DFT results

Crystal  Case  Method  Remark  Distance from Al to its nearest bonded O neighbour [Å]  Largest bonded Al–O distance [Å]  r(Al_surf–F_ads) [Å]
F/a-Al<sub>2</sub>O<sub>3</sub> at 7.2 F atoms nm⁻²  surface Al atom (bonded to 3 O, and to F of the adsorbate; 2.8 Å below the adsorbate-free surface's top heavy atom) beside reacted XeF2 (split into Xe (with no bond to the surface) and 2 × F (on Al)), coverage 0.90 × 10¹⁴ cm⁻²  r2SCAN+rVV10  one small patch, and a learned potential made the glass; the surface is metastable, as it has a lower form; other products may be lower  1.71  1.82  1.76